Simulation summary

breakdown of RhCl(PF₃)₂ already adsorbed on rhodium (211) into RhCl(PF₃)* and PF₃* by RPBE//rev-vdW-DF2 (remark: it probably has a faster way to split; no saddle, as the path falls straight to the products) => top of the proposed energy profile, with the gas-phase reactant as the zero of energy -1.99 eV
the reaction SiFI3* → SiFI2* + I* on Ni/Si-terminated NiSi(010) (axes b < a < c) by r²SCAN+rVV10//rev-vdW-DF2 (remark: the same calculation in rev-vdW-DF2 missed its lab check; it probably has a faster way to split; no saddle, as the path falls straight to the products; a reactant or product has no intact minimum) => top of the proposed energy profile, with the gas-phase reactant as the zero of energy -1.29 eV
elementary step Zn(Me-amd)(C₂H₅)* → Zn(C₂H₅)* + Me-amd* on the Co(0001) surface, Me-amd: N,N'-dimethylacetamidinate by RPBE//rev-vdW-DF2 (remark: no saddle, as the path falls straight to the products; a reactant or product has no intact minimum) => top of the proposed energy profile, with the gas-phase reactant as the zero of energy 0.27 eV
*SiH₄ → *SiH₃ + *H on Ir(211) predosed with silicon to 3.7 atoms nm⁻², supercell area of 1.09 nm² by optB88-vdW//rev-vdW-DF2 (remark: the same calculation in rev-vdW-DF2 missed its lab check on clean surfaces' barriers; no saddle was found on the path; a reactant or product has no intact minimum; further bonds break past the saddle) => top of the proposed energy profile, with the gas-phase reactant as the zero of energy -0.20 eV
decomposition of *Br₂ to 2 *Br over tetragonal WSi₂(112) with silicon termination by RPBE//rev-vdW-DF2 (remark: no saddle, as the path falls straight to the products; a reactant or product has no intact minimum) => top of the proposed energy profile, with the gas-phase reactant as the zero of energy -0.94 eV
reaction Ti(CH3)2Cp2* → Ti(CH3)Cp2* + CH3* on Si-terminated C54-TiSi2(111) precovered with 2.8 (Cp) per nm², supercell area of 1.82 nm² by r²SCAN+rVV10//rev-vdW-DF2 (remark: the same calculation in rev-vdW-DF2 missed its lab check on clean surfaces' barriers; any barrier to entering the layer is left out; no saddle, and the path may rise further) => top of the proposed energy profile, with the gas-phase reactant as the zero of energy -0.63 eV
reaction Ru(EtCp)(dmpd)* → Ru(dmpd)* + (EtCp)* on Ru(10-15) precovered with 5.9 CO per nm², 1.69 nm² cell, dmpd: 2,4-dimethylpentadienyl by optB88-vdW//rev-vdW-DF2 (remark: the same calculation in rev-vdW-DF2 missed its lab check on clean surfaces' barriers; any barrier to entering the layer is left out; no saddle was found on the path) => top of the proposed energy profile, with the gas-phase reactant as the zero of energy -3.64 eV
AlI₃* dissociation to AlI₂* and I* on the Al/Ni-terminated NiAl(110) surface with 22.4 preadsorbed Ni atoms per nm², supercell area of 0.94 nm² by rev-vdW-DF2 (remark: this method missed its lab check on clean surfaces' barriers; no saddle was found on the path; a reactant or product has no intact minimum) => top of the proposed energy profile, with the gas-phase reactant as the zero of energy -3.67 eV